1. GeHgO6Te (space group P312): the study of doping limits (r2SCAN+rVV10, against HSE06's band edges) p-type Fermi-level pinning energy above the valence-band maximum 1.56 eV, n-type doping limit below the CBM -0.82 eV
2. Se2Si (space group I-42d): the study of doping limits (r2SCAN, against HSE06's band edges) p-type Fermi-level pinning energy above the valence-band maximum -0.40 eV, n-type doping limit below the CBM 0.18 eV, higher of the two doping limits, each measured into the gap from its band edge 0.18 eV
3. GePtRb2Te4 (space group I4/mcm): the study of doping limits (r2SCAN, against HSE06's band edges) p-type Fermi-level pinning energy above the valence-band maximum -0.35 eV, n-type doping limit below the CBM 0.65 eV
4. Li2SiTe4Zn (space group I-4): the study of doping limits (r2SCAN, against HSE06's band edges) p-type Fermi-level pinning energy above the valence-band maximum 0.48 eV, n-type doping limit below the CBM 1.09 eV, lower of the two doping limits, each measured into the gap from its band edge 0.48 eV
5. B6O13Zn4 (space group I-43m): the study of doping limits (r2SCAN, against HSE06's band edges) p-type Fermi-level pinning energy above the valence-band maximum 1.08 eV, n-type doping limit below the CBM 0.31 eV
6. AsP2Si3 (space group C2/m): the study of doping limits (r2SCAN+rVV10, against HSE06's band edges) p-type Fermi-level pinning energy above the valence-band maximum -0.32 eV, n-type doping limit below the CBM -0.37 eV, higher of the two doping limits, each measured into the gap from its band edge -0.32 eV
7. GaLiO4Zn2 (space group Pmn21): the study of doping limits (r2SCAN, against HSE06's band edges) p-type Fermi-level pinning energy above the valence-band maximum 1.44 eV, n-type doping limit below the CBM -0.33 eV
8. B2AsP (space group I-42d): the study of doping limits (r2SCAN+rVV10, against HSE06's band edges) p-type Fermi-level pinning energy above the valence-band maximum -0.95 eV, n-type doping limit below the CBM -0.32 eV
9. BaYCuTe3 (space group Cmcm): the study of doping limits (r2SCAN, against HSE06's band edges) p-type Fermi-level pinning energy above the valence-band maximum -0.27 eV, n-type doping limit below the CBM 0.36 eV
10. Cs2ZnGeSe4 (space group C2): the study of doping limits (r2SCAN, against HSE06's band edges) p-type Fermi-level pinning energy above the valence-band maximum 0.33 eV, n-type doping limit below the CBM 0.65 eV
11. Li2MgSe4Si2Te2 (space group P1): the study of doping limits (r2SCAN, against HSE06's band edges) p-type Fermi-level pinning energy above the valence-band maximum 1.16 eV, n-type doping limit below the CBM 1.14 eV, lower of the two doping limits, each measured into the gap from its band edge 1.14 eV
12. 15R-SiC (space group R3m): the study of doping limits (r2SCAN, against HSE06's band edges) p-type Fermi-level pinning energy above the valence-band maximum -0.60 eV, n-type doping limit below the CBM -1.61 eV
13. K29Li3Si32 (space group R-3): the study of doping limits (r2SCAN+rVV10, against HSE06's band edges) p-type Fermi-level pinning energy above the valence-band maximum 1.49 eV, n-type doping limit below the CBM 1.04 eV, lower of the two doping limits, each measured into the gap from its band edge 1.04 eV
14. zinc blende InN: the study of doping limits (r2SCAN+rVV10, against HSE06's band edges) p-type Fermi-level pinning energy above the valence-band maximum 0.06 eV, n-type doping limit below the CBM -2.49 eV
15. As4In2SnZn (space group I-42m): the study of doping limits (r2SCAN, against HSE06's band edges) p-type Fermi-level pinning energy above the valence-band maximum 0.07 eV, n-type doping limit below the CBM -0.43 eV
16. SSnSr3 (space group Pnma): the study of doping limits (r2SCAN+rVV10, against HSE06's band edges) p-type Fermi-level pinning energy above the valence-band maximum -0.12 eV, n-type doping limit below the CBM -0.48 eV
17. In2Ga4SeS5 (space group Cc): the study of doping limits (r2SCAN+rVV10, against HSE06's band edges) p-type Fermi-level pinning energy above the valence-band maximum -0.17 eV, n-type doping limit below the CBM -0.06 eV, higher of the two doping limits, each measured into the gap from its band edge -0.06 eV
18. Ag2ZnSiO4 (space group Pc): the study of doping limits (r2SCAN, against HSE06's band edges) p-type Fermi-level pinning energy above the valence-band maximum 0.86 eV, n-type doping limit below the CBM 0.15 eV, lower of the two doping limits, each measured into the gap from its band edge 0.15 eV
19. OPt2S (space group P-4m2): the study of doping limits (r2SCAN, against HSE06's band edges) p-type Fermi-level pinning energy above the valence-band maximum -1.62 eV, n-type doping limit below the CBM 0.06 eV
20. NaO2Tl (space group R-3m): the study of doping limits (r2SCAN, against HSE06's band edges) p-type Fermi-level pinning energy above the valence-band maximum 0.98 eV, n-type doping limit below the CBM -0.85 eV
21. Ba3Cu2O5Sc2Se2 (space group I4/mmm): the study of doping limits (r2SCAN, against HSE06's band edges) p-type Fermi-level pinning energy above the valence-band maximum -0.76 eV, n-type doping limit below the CBM 2.17 eV
22. InGa3Te4 (space group Pm): the study of doping limits (r2SCAN+rVV10, against HSE06's band edges) p-type Fermi-level pinning energy above the valence-band maximum -0.62 eV, n-type doping limit below the CBM 0.09 eV
23. GaSe (space group C2/m): the study of doping limits (r2SCAN+rVV10, against HSE06's band edges) p-type Fermi-level pinning energy above the valence-band maximum -0.40 eV, n-type doping limit below the CBM -0.09 eV, higher of the two doping limits, each measured into the gap from its band edge -0.09 eV
24. CaO4Ta2 (space group Pmm2): the study of doping limits (r2SCAN, against HSE06's band edges) p-type Fermi-level pinning energy above the valence-band maximum -0.83 eV, n-type doping limit below the CBM 1.15 eV
25. Cd2O4Si (space group Pnma): the study of doping limits (r2SCAN, against HSE06's band edges) p-type Fermi-level pinning energy above the valence-band maximum 0.84 eV, n-type doping limit below the CBM -0.59 eV
26. ordered Mg0.25Zn0.75Te0.25S0.75 (space group R3m): the study of doping limits (r2SCAN, against HSE06's band edges) p-type Fermi-level pinning energy above the valence-band maximum -1.07 eV, n-type doping limit below the CBM -0.03 eV
27. CuO4ScZn2 (space group P-3m1): the study of doping limits (r2SCAN, against HSE06's band edges) p-type Fermi-level pinning energy above the valence-band maximum -0.03 eV, n-type doping limit below the CBM 1.17 eV
28. MgTe (space group P42/mnm): the study of doping limits (r2SCAN, against HSE06's band edges) p-type Fermi-level pinning energy above the valence-band maximum 0.31 eV, n-type doping limit below the CBM 0.00 eV, higher of the two doping limits, each measured into the gap from its band edge 0.31 eV
29. Bi2N7P3 (space group P-421m): the study of doping limits (r2SCAN, against HSE06's band edges) p-type Fermi-level pinning energy above the valence-band maximum 0.52 eV
30. Ag2SiO3 (space group C2/c): the study of doping limits (r2SCAN, against HSE06's band edges) p-type Fermi-level pinning energy above the valence-band maximum 1.01 eV, n-type doping limit below the CBM 0.48 eV
31. BiRuS (space group Pbca): the study of doping limits (r2SCAN, against HSE06's band edges) p-type Fermi-level pinning energy above the valence-band maximum -0.56 eV, n-type doping limit below the CBM -0.37 eV
32. CsGaSe2-mC64 (space group C2/c): the study of doping limits (r2SCAN, against HSE06's band edges) p-type Fermi-level pinning energy above the valence-band maximum -0.17 eV, n-type doping limit below the CBM 0.05 eV, higher of the two doping limits, each measured into the gap from its band edge 0.05 eV